DFT results

W7Mo in #12, +2.4% (001) biaxial strain, out-of-plane dimension fixed / DFT (PBEsol) / electronic DOS in a window of about ±0.2 eV centered on the Fermi energy: 0.503 states/eV per atom / E_strain: 39.15 meV atom⁻¹ / average in-plane normal stress (+ tensile, − compressive): 15.73 GPa
BiTaSe4 in Cmmm / PW91 / electronic DOS in a window of about ±0.2 eV centered on the Fermi energy: 0.219 states/eV per atom
Li3Zn in #225, in the unit cell of Li3Au / PBE+SOC / electronic DOS in a window of about ±0.2 eV centered on the Fermi energy: 0.444 states/eV per atom / average Fermi velocity: 7.530 10⁵ m/s
Ni3Zn3In2 in #25 / rSCAN / electronic DOS in a window of about ±0.2 eV centered on the Fermi energy: 0.503 states/eV per atom
Fe2Co3Ni3 in P4mm / vdW-DF-cx / electronic DOS in a window of about ±0.2 eV centered on the Fermi energy: 0.811 states/eV per atom / spin polarisation near the Fermi level: -51.04 % / maximum local spin moment: 2.697 Bohr magnetons
W2Mo in P-3m1 / AM05 / electronic DOS in a window of about ±0.2 eV centered on the Fermi energy: 0.490 states/eV per atom / average Fermi velocity: 7.986 10⁵ m/s
NiAuMg2 in P4/mmm, -0.5% biaxial strain in the (110) plane / DFT (PBE) / electronic DOS in a window of about ±0.2 eV centered on the Fermi energy: 0.452 states/eV per atom / average Fermi velocity: 6.757 10⁵ m/s / E_strain: 0.031 meV atom⁻¹ / average in-plane normal stress (+ tensile, − compressive): -0.195 GPa
RhCo in #221 / DFT (r2SCAN) / electronic DOS in a window of about ±0.2 eV centered on the Fermi energy: 0.661 states/eV per atom / average Fermi velocity: 5.237 10⁵ m/s / spin polarisation near the Fermi level: -75.47 % / maximum local spin moment: 2.281 Bohr magnetons
IrNiGeSi in #26, -1% [010] uniaxial strain / BLYP / electronic DOS in a window of about ±0.2 eV centered on the Fermi energy: 0.336 states/eV per atom
YPb3 in #221 / DFT (PBEsol) (remark: doubtful) / electronic DOS in a window of about ±0.2 eV centered on the Fermi energy: 0.536 states/eV per atom
In3Ga in #65 / optB86b-vdW / electronic DOS in a window of about ±0.2 eV centered on the Fermi energy: 0.448 states/eV per atom
Sr2TiTaO6 in P4/mmm / DFT (PBEsol) / electronic DOS in a window of about ±0.2 eV centered on the Fermi energy: 0.199 states/eV per atom
Ga2NAs in Pmn21 / DFT (PBEsol) / electronic DOS in a window of about ±0.2 eV centered on the Fermi energy: 0.049 states/eV per atom
WMo3N4 in #187, under +2.4% shear between [11-20] and [1-100] / revPBE / electronic DOS in a window of about ±0.2 eV centered on the Fermi energy: 0.361 states/eV per atom
TiNiAl2 in #139, +4.5% [001] uniaxial strain / DFT (PBE) (remark: doubtful) / electronic DOS in a window of about ±0.2 eV centered on the Fermi energy: 0.930 states/eV per atom / E_strain: 0.478 meV atom⁻¹ / uniaxial stress (tension positive): 0.618 GPa
MnCoPt3Ni3 in #115 / DFT-LDA / electronic DOS in a window of about ±0.2 eV centered on the Fermi energy: 1.300 states/eV per atom / spin polarisation near the Fermi level: -36.01 % / maximum local spin moment: 3.235 Bohr magnetons
Ti2PtPdSi4 in #6, 10 GPa / DFT (r2SCAN) / electronic DOS in a window of about ±0.2 eV centered on the Fermi energy: 0.343 states/eV per atom
HfZn2Al in #123 / DFT (PBEsol) / electronic DOS in a window of about ±0.2 eV centered on the Fermi energy: 0.298 states/eV per atom / average Fermi velocity: 6.863 10⁵ m/s / Voigt–Reuss–Hill shear modulus: 76.15 GPa / VRH-averaged elastic modulus E: 187.4 GPa / C11: 200.2 GPa / C12: 74.26 GPa
Ti4Si3Ge in P2/m, +1% biaxial strain in the (001) plane, other dimensions held / DFT (PBE) / electronic DOS in a window of about ±0.2 eV centered on the Fermi energy: 0.559 states/eV per atom / E_strain: 1.705 meV atom⁻¹ / average in-plane normal stress (+ tensile, − compressive): 2.575 GPa
PrAu2Cd in #225, +2.25% (001) biaxial strain, out-of-plane dimension fixed / DFT (r2SCAN) (remark: not the ground state; doubtful: the cells may be in different spin or electronic states, so their differences needn't come from the stated change) / electronic DOS in a window of about ±0.2 eV centered on the Fermi energy: 1.779 states/eV per atom / average Fermi velocity: 2.043 10⁵ m/s / spin polarisation near the Fermi level: 67.38 % / maximum local spin moment: 2.060 Bohr magnetons
RuCoH3 in Cmcm / DFT (PBE) / electronic DOS in a window of about ±0.2 eV centered on the Fermi energy: 0.705 states/eV per atom / spin polarisation near the Fermi level: -62.32 % / maximum local spin moment: 1.444 Bohr magnetons
ZrPtSe4 in #10, 8 GPa / PBE+D3(BJ) (remark: doubtful) / electronic DOS in a window of about ±0.2 eV centered on the Fermi energy: 0.204 states/eV per atom
layered perovskite Sr2MoO4 in I4/mmm / DFT (PBE) / electronic DOS in a window of about ±0.2 eV centered on the Fermi energy: 0.375 states/eV per atom
NiCu in #187 / DFT (PBEsol) (remark: doubtful) / electronic DOS in a window of about ±0.2 eV centered on the Fermi energy: 0.820 states/eV per atom / spin polarisation near the Fermi level: -15.93 % / maximum local spin moment: 0.125 Bohr magnetons